DFT results

crystal	space group	experiment	method	bulk modulus [GPa]
Al$_{10}$Si$_2$O$_{19}$	#6	Al5SiO9.5 (alloy, mullite, Pbam): bulk modulus 169.4 GPa (single crystal, 298 K, derived from single-crystal elastic constants, Brillouin spectroscopy)	r²SCAN	125
Pt2Al	Pmma	-	r²SCAN	228
AgBi$_6$O$_4$(PO$_4$)$_4$	#2	-	r²SCAN	68
InSbTe$_2$	#123	-	r2SCAN+rVV10	52
La$_2$Ga$_2$Si	#63	-	r²SCAN	71
Co$_5$Ge$_7$	#107	-	r²SCAN	163
Ti$_2$Ni$_2$Rh	#127	-	r²SCAN	196
Na$_4$NpO$_5$	#87	-	r²SCAN	56
Ba$_2$SiSe$_5$	#8	-	r2SCAN+rVV10	32
Zr$_4$C$_2$As	#63	-	r²SCAN	171
Sc$_6$FeZn$_5$	#71	-	r²SCAN	80
Y$_2$RhIrIn$_4$	#38	-	r²SCAN	100